Simulation summary

r²SCAN run on MgZn2Se2Te (space group Cmc21) finished: volume per atom = 26 Å3/atom
HSE06 run on Ba2SrIn2As3P (space group Cm) finished: ρ = 5.262 g/cm^3, average nearest-neighbour interatomic distance = 2.838 angstrom, cell parameter a = 16.64 angstrom, b-axis length = 4.326 angstrom, lattice constant c = 7.854 angstrom, β (conventional cell) = 108.8 deg
HSE06 run on FrGaP (space group Immm) (remark: doubtful) finished: calculated band-gap energy = 0.3 eV
SevenNet-0 (machine-learned potential) run on Ir5InGa4 (space group P4/mmm) (remark: without LO-TO splitting) finished: highest optical phonon frequency at Γ = 221 cm⁻¹
r²SCAN run on TiMoW4PtAl (space group Pm) finished: density of states within about 0.4 eV of the Fermi energy = 0.841 states/eV per atom, Hill shear modulus = 111.4 GPa, Hill-averaged Young's modulus = 292.2 GPa, excess enthalpy over a mechanical mixture of Pmm2 TiMo5PtAl and Pmm2 TiW5PtAl = 0.355 meV per atom, Poisson's ratio ν_H in the Hill approximation = 0.312, isotropic aggregate V_P = 5.258 km s⁻¹
PBEsol run on Hf2CS (space group R3m), N substituting for S, 25% N finished: density of states within about 0.4 eV of the Fermi energy = 0.214 states/eV per atom
r2SCAN+rVV10 run on TaNi4P2 (space group P42/mnm), (001) surface, 5.2 Å film (remark: doubtful: it includes the strain energy of another functional's geometry) finished: γ_surf = 2.4 J/m²
r²SCAN run on (110)-oriented V2Au3 surface (space group P4/nmm), slab thickness = 4.6 Å (remark: not the ground state; doubtful) finished: work function φ = 4.5 eV